{"compound": "Sb₄Se₃Te₃", "space_group": "C2/m", "method": "PBEsol", "volume [Å³/atom]": 28.9}
{"compound": "Nb₆Si₂CN₃", "space_group": "Amm2", "method": "PBE", "energy of formation [eV/atom]": -0.39}
{"compound": "Sb₂AsPO₁₀", "space_group": "C2", "method": "PBE", "volume [Å³/atom]": 13.4}
{"compound": "SnGe₃O₈", "space_group": "P2/m", "method": "SevenNet-0 (machine-learned potential)", "volume [Å³/atom]": 10.4}
{"compound": "Ga₄ScAlN₆ (gallium scandium aluminum nitride)", "space_group": "Cm", "method": "PBE", "transverse speed of sound in a polycrystal [km/s]": 4.104, "elastic Debye temperature [K]": 594.5}
{"compound": "zinc-blende AlN(110)", "system": "12.4 Å film", "method": "RPBE", "electron affinity [eV]": 2.68, "lab value": "AlN (wurtzite, P63mc): electron affinity 1.9 eV (298 K)"}
{"compound": "Ga₄Al₂AsN₃P₂", "space_group": "C2", "method": "PBE", "remark": "doubtful: the gap is so narrow that the bands may be inverted", "mean electron mass [m_e]": 0.09}
{"compound": "MgCdTe2", "space_group": "P3m1", "system": "(11-20) surface, 7.0 Å film", "method": "LDA", "electron affinity [eV]": 3.58}
{"compound": "Li₄Cl₃Br(112̄0)", "space_group": "R3̄m", "system": "7.4 Å film", "method": "PBE", "mean distance to the nearest neighbour [Å]": 2.383, "distance between the film's outermost nuclei [Å]": 6.267, "shortest distance between two atoms [Å]": 2.322}
{"compound": "intermetallic MnAu₂Al(110)", "space_group": "Fm3̄m", "system": "6.8 Å film", "method": "MACE-MPA-0 (machine-learned potential)", "surface energy [J/m2]": 0.85}
{"compound": "Ga₃AlO₆ (gallium aluminum oxide)", "space_group": "R3", "method": "PBEsol+D3(BJ)", "remark": "doubtful: it includes the strain energy of another functional's geometry", "energy of formation [eV/atom]": -2.29}
{"compound": "bcc Fe", "space_group": "Im-3m", "system": "(110) surface, 9.8 Å film", "method": "PBEsol", "density of states within about 0.2 eV of the Fermi level [states/eV per atom]": 1.145, "spin polarisation near the Fermi level [%]": 22.00, "largest spin moment on one atom [μB]": 2.422}